Simulation summary

Q: What does r2SCAN give for the (110) surface of KH (space group Fm-3m) (ending in KH over KH)?
A: The surface energy per unit area is 0.34 J/m².

Q: What does HSE06 give for the Te-H pair (Te<sub>Sb</sub>–H<sub>i</sub>) in zinc blende GaSb (space group F-43m) (remark: the host may rearrange around Te_Sb–H_i(0); at or just beyond a band edge in HSE06)?
A: The ε(2+/0) − E<sub>v</sub> is -0.01 eV and the E<sub>c</sub> − ε(2+/0) is 0.77 eV.

Task: estimate the r2SCAN result for YSb<sub>3</sub>O<sub>9</sub> (space group P2<sub>1</sub>/m).
Answer: formation energy relative to the convex hull 0.0 meV atom⁻¹, E<sub>coh</sub> 4.86 eV/atom, theoretical density 6.25 g/cc and formation enthalpy with spin-orbit coupling -1.983 eV/atom

Task: estimate the r2SCAN with HSE06 band edges result for Mg on Al's site in Cu2GaAlSe2S2 (space group C2).
Answer: ε(0/1-) − E<sub>v</sub> 0.10 eV and E<sub>c</sub> − ε(0/1-) 2.07 eV

Q: What does r2SCAN+rVV10 give for Cd<sub>4</sub>SeS<sub>3</sub>(11-20) (space group R3m) (outermost layer Cd<sub>4</sub>SeS<sub>3</sub>, subsurface Cd<sub>4</sub>SeS<sub>3</sub>)?
A: The surface energy per unit area is 0.54 J/m².

Q: What does r2SCAN give for orthorhombic perovskite CaRuO<sub>3</sub>(100) (outermost layer 2 O, subsurface Ca)?
A: The surface energy per unit area is 1.43 J/m².

Task: estimate the HSE06 result for a F substitutional on O in fergusonite LuNbO<sub>4</sub> (site 8f at 0.17 0.29 0.66) (remark: further charges may be stable).
Answer: ε(1+/0) − E<sub>v</sub> 3.93 eV and E<sub>c</sub> − ε(1+/0) 1.30 eV

Task: estimate the r2SCAN with HSE06 band edges result for S on the Al site in Ag<sub>2</sub>AlBS<sub>4</sub> (space group I-4) (remark: further charges may be stable).
Answer: zero-phonon energy for hole capture at a centre of charge -3 2.07 eV, Franck–Condon shift for hole capture at charge -3 0.36 eV, luminescence peak if a centre of charge -3 captures a hole radiatively 1.71 eV and emission bandwidth at room temperature for hole capture by a center of charge -3 0.33 eV